First-principles data

compound  space group  system  method  distance of the gadolinium atom from its nominal lattice position [Å]
cubic InP  F-43m, No. 216  Gd replacing In, neutral charge state  DFT-r2SCAN  0.01